Computed values

r²SCAN+rVV10 predicts that the band of the Ru-C stretch of CH bonded to two C and Ru (the higher in wavenumber of 2 such; 2 modes per cell) at the reacting site before the step O-H* + O-Ru(EtCp)* → (O)2Ru* + EtCpH (earlier: Ru(EtCp)(dmpd) binds at O-H and loses dmpd as Hdmpd; dmpd = 2,4-dimethylpentadienyl) on a-SiO₂ with 4.1 surface OH sites per nm² (1.5 nm² cell) (remark: such values missed their lab check in r2SCAN+rVV10; one small patch, and a learned potential made the glass; less sure, as it couples to atoms that were held) has an ω_harm (lowest mode of the band) of 490 1/cm and a highest harmonic frequency in the band of 504 1/cm.